First-principles data

Crystal	Symmetry	System	Method	Remark	Result
tetragonal MgSc2In	P4/mmm	substitutional Zn impurity at the In site (Zn_In), substitution level 1/8	LDA	-	density of electronic states g(E) within roughly 0.4 eV on either side of the Fermi level 0.933 states/eV per atom
triclinic La3Au8Al3	P-1	-	r2SCAN	-	density of electronic states g(E) within roughly 0.4 eV on either side of the Fermi level 0.485 states/eV per atom
monoclinic Sb3AsTe3	C2/m	neutral missing Te atom (v_Te) (site 1 of 3), 42-site supercell	LDA	-	density of electronic states g(E) within roughly 0.4 eV on either side of the Fermi level 0.238 states/eV per atom
Heusler MnCo2Ge	-	substitutional Pt impurity at the Mn site (Pt_Mn), substitution level 1/8	PBEsol	doubtful: the average over energy may be far from the value at the Fermi level itself, and can even change the other way	density of electronic states g(E) within roughly 0.4 eV on either side of the Fermi level 0.477 states/eV per atom; spin polarisation near the Fermi level 24.93 %
monoclinic Cu2SnTe3	Cm	substitutional Zn impurity at the Cu site (Zn_Cu), substitution level 1/10	BEEF-vdW	-	density of electronic states g(E) within roughly 0.4 eV on either side of the Fermi level 0.331 states/eV per atom
Mn2Co3Si	Cmmm	-	PBEsol	-	density of electronic states g(E) within roughly 0.4 eV on either side of the Fermi level 0.568 states/eV per atom; spin polarisation near the Fermi level 70.76 %; largest atomic spin magnetic moment 3.018 μB
Ti2WRu	P4/mmm	-	optB88-vdW	-	density of electronic states g(E) within roughly 0.4 eV on either side of the Fermi level 0.871 states/eV per atom
MoPt2-type WPt2	-	substitutional Mg impurity at the W site (Mg_W), substitution level 1/9	HLE17	-	density of electronic states g(E) within roughly 0.4 eV on either side of the Fermi level 0.591 states/eV per atom
Zn7Al	Fm-3m	Hg substituting for Al, 1 in 4	PBEsol	-	density of electronic states g(E) within roughly 0.4 eV on either side of the Fermi level 0.319 states/eV per atom
tetragonal SrTiPt2Al	I-4m2	-	LDA	-	density of electronic states g(E) within roughly 0.4 eV on either side of the Fermi level 0.931 states/eV per atom
Mo2Se3S	P-1	-	rVV10	-	density of electronic states g(E) within roughly 0.4 eV on either side of the Fermi level 0.357 states/eV per atom
triclinic Ti2NiAs	P-1	substitutional Pb impurity at the As site (Pb_As), substitution level 1/8	HSE03	-	density of electronic states g(E) within roughly 0.4 eV on either side of the Fermi level 0.634 states/eV per atom
trigonal Ti3Ta3C4Si2	P-3m1	-	r²SCAN+rVV10	-	density of electronic states g(E) within roughly 0.4 eV on either side of the Fermi level 0.328 states/eV per atom
tetragonal VAu3	I4/mmm	substitutional Ag impurity at the Au site (Ag_Au) (site 1 of 2), substitution level 1/24	r2SCAN	-	density of electronic states g(E) within roughly 0.4 eV on either side of the Fermi level 0.671 states/eV per atom; total magnetic moment per cell 0.032 μB; largest atomic spin magnetic moment 2.571 μB
hexagonal TiCoSn	P63/mmc	neutral Ti antisite on the Co site (Ti_Co), 36-site supercell	HSE06	-	density of electronic states g(E) within roughly 0.4 eV on either side of the Fermi level 0.546 states/eV per atom
orthorhombic BaAu2GaGe	Cmme	substitutional In impurity at the Ga site (In_Ga), substitution level 1/6	r²SCAN+SOC	-	density of electronic states g(E) within roughly 0.4 eV on either side of the Fermi level 0.468 states/eV per atom
tetragonal MgLa2YO	P4/mmm	substitutional N impurity at the O site (N_O), substitution level 1/6	HSE06	-	density of electronic states g(E) within roughly 0.4 eV on either side of the Fermi level 0.693 states/eV per atom
hexagonal Ta5BGe3	P63/mcm	neutral missing Ge atom (v_Ge), 36-site supercell	r2SCAN	-	density of electronic states g(E) within roughly 0.4 eV on either side of the Fermi level 0.392 states/eV per atom
tetragonal Nb4Pd5	I4/mmm	neutral missing Pd atom (v_Pd) (next to 6 Nb and 6 Pd), 27-site supercell	PBEsol	-	density of electronic states g(E) within roughly 0.4 eV on either side of the Fermi level 0.840 states/eV per atom
rhombohedral Sr2SnPbH12	R-3	-	LDA	-	density of electronic states g(E) within roughly 0.4 eV on either side of the Fermi level 0.095 states/eV per atom; polycrystalline shear modulus in the Voigt-Reuss-Hill approximation 20.85 GPa; polycrystalline Young's modulus (Hill) 51.52 GPa; elastic stiffness constant C11 60.86 GPa; elastic stiffness constant C12 -1.12 GPa; elastic stiffness constant C13 17.12 GPa
L21 TaCo2Al	-	substitutional Nb impurity at the Co site (Nb_Co), substitution level 1/16	r2SCAN	-	density of electronic states g(E) within roughly 0.4 eV on either side of the Fermi level 0.299 states/eV per atom; spin polarisation near the Fermi level 67.44 %; total magnetic moment per cell 12 μB; largest atomic spin magnetic moment 1.223 μB
tetragonal W2B	I4/mcm	substitutional N impurity at the B site (N_B), substitution level 1/8	TM	-	density of electronic states g(E) within roughly 0.4 eV on either side of the Fermi level 0.531 states/eV per atom
tetragonal Ti2VPd9	P4/mmm	neutral Pd antisite on the vanadium site (Pd_V), 48-site supercell	PBEsol	-	density of electronic states g(E) within roughly 0.4 eV on either side of the Fermi level 0.595 states/eV per atom; spin polarisation near the Fermi level 23.86 %; total magnetic moment per cell 1.624 μB; largest atomic spin magnetic moment 1.103 μB
orthorhombic HfSnZnN	Cmcm	-	HSE06	-	density of electronic states g(E) within roughly 0.4 eV on either side of the Fermi level 0.215 states/eV per atom